Simulation summary

When Co6ZnGeC2 (P4/mmm) (+1.6% biaxial strain in the (001) plane) is calculated with PET-OMAD-S (machine-learned potential), the average volume per atom is 10.2 A^3/atom.